Crystal & Symmetry & System & Method & Result \\
\hline
corkite (PbFe$_3$PO$_{14}$SH$_6$) & - & - & r2SCAN+U & mean Bader charge (Pb) 1.56 e; mean Bader charge (Fe) 2.01 e; mean Bader charge (H) 0.63 e; mean Bader charge (P) 3.87 e; mean Bader charge (S) 4.09 e; mean Bader charge (O) -1.38 e \\
monoclinic CdBi$_4$S$_7$ & Cm, monoclinic & - & r2SCAN+SOC & valence spin splitting 14 meV; conduction spin splitting 71 meV; conduction spin splitting coefficient α 0.77 eV Å \\
BaPuO2 & R-3m & - & r2SCAN+U & unscreened plasma energy of free electrons 3.33 eV; plasmonic quality −ε1/ε2 at 633 nm 0.35; sunlight absorbed by an opaque piece 55 %; daylight through a 10 nm film 69 %; mean interband ε2 from 800 to 2500 nm 14 \\
tetragonal Ag$_5$MgSc$_4$ & P4/mmm, tetragonal & - & r²SCAN & interband ε2 (0.5 eV) 56; interband ε2 (0.75 eV) 25; interband ε2 (1 eV) 14; interband ε2 (1.25 eV) 11; interband ε2 (1.5 eV) 10; interband ε2 (2 eV) 8.3 \\
rhombohedral ZnCaAsBr & R$\bar{3}$m, rhombohedral & - & r2SCAN+rVV10 & electron density of states mass 0.50 m_e; effective density of conduction states at 300 K 8.9e+18 per cm³; distance to the next conduction band 1.03 eV; hole mass 0.73 m_e; hole density of states mass 1.9 m_e; effective density of valence states at 300 K 6.7e+19 per cm³ \\
Nb4NiInC2 & P-6m2 & - & r²SCAN & reflectance (450 nm) 52 %; reflectance (550 nm) 50 %; reflectance (633 nm) 53 %; reflectance (650 nm) 53 % \\
AgCu3F9 & P21/m & - & r²SCAN & site moments (Ag) 0.12 μB \\
K2PbNi(NO2)6 & Fm-3 & - & r2SCAN+U & sizes of spin moments (with spin-orbit coupling, Ni) 1.58 μB; net spin moment (with spin-orbit coupling) 2.00 μB per formula unit \\
orthorhombic InCu$_{10}$La & Pmmm, orthorhombic & - & r²SCAN & reflectance (450 nm) 57 %; reflectance (550 nm) 60 %; reflectance (633 nm) 68 %; reflectance (650 nm) 69 % \\
hexagonal Al$_3$PdIrNiZr$_3$ & P$\bar{6}$, hexagonal & - & r²SCAN & mean Bader charge (Zr) 1.61 e; mean Bader charge (Ni) -2.97 e; mean Bader charge (Ir) -3.02 e; mean Bader charge (Pd) -2.20 e; mean Bader charge (Al) 1.12 e \\
tetragonal Sn$_3$Au$_4$CaSr$_2$ & P$\bar{4}$m2, tetragonal & - & r²SCAN & wavelength (dip in reflectance) 690 nm; reflectance (dip in reflectance) 50 % \\
tetragonal GaAu$_2$BaGe & P4/nmm, tetragonal & - & r²SCAN & states at the Fermi level 0.47 per eV per atom \\
triclinic C$_{16}$H$_{10}$AgF$_6$N$_4$O$_2$Sb & P$\bar{1}$, triclinic & 121Sb nuclear gamma resonance (NGR) spectrum & r2SCAN+rVV10 & isomer shift against InSb (Sb) 9.88 mm/s; quadrupole coupling (Sb) -0.55 mm/s; field gradient Vzz (Sb) 1.25 ×10²¹ V/m²; field gradient's asymmetry (Sb) 0.43 \\
rhombohedral GaCrB$_2$O$_6$ & R$\bar{3}$, rhombohedral & - & r2SCAN+U & elastic constant (C15) -16.1 GPa \\
orthorhombic Pd$_3$GeAs & Pmc2$_1$, orthorhombic & - & r²SCAN & mean Bader charge (Pd) -0.21 e; mean Bader charge (Ge) 0.48 e; mean Bader charge (As) 0.15 e \\
trigonal OsNpPbO$_6$ & P$\bar{3}$1c, trigonal & - & r2SCAN+U & mean Bader basin volume (Pb) 22.2 Å³; mean Bader basin volume (Np) 15.8 Å³; mean Bader basin volume (Os) 11.0 Å³; mean Bader basin volume (O) 14.8 Å³ \\